Simulation summary

Calculations on the V_O + 2H defect close to the interface of SiO2 on the polar faces of GaN (2.5 Å from the Ga-face GaN (0001) interface (interface 1) into the amorphous SiO2) with HSE06 (remark: one site in one model; not checked against measurements) yield a binding energy (positive if bound) relative to 2 separate atoms of interstitial H 3.9 Å into the amorphous SiO2 (Fermi level at the CBM of GaN) of 1.15 eV.